DFT results

## PbAu2ZnGa (P3m1)
HSE06 hybrid DFT results
lowest optical phonon at the zone centre (negative if imaginary): 40.20 cm⁻¹

## RbPdO6Br (P312)
r2SCAN+D3(BJ)-ATM results
lowest optical phonon at the zone centre (negative if imaginary): 71.96 cm⁻¹
mean electronic relative permittivity: 4.451
long-wavelength refractive index (mean over directions): 2.110

## HfSH2 (Pmn21), at the lattice parameters of HfSeH2
HSE06 hybrid DFT results
lowest optical phonon at the zone centre (negative if imaginary): 69.82 cm⁻¹

## ScInF6 (Fm-3m)
r2SCAN meta-GGA results
lowest optical phonon at the zone centre (negative if imaginary): -32.72 cm⁻¹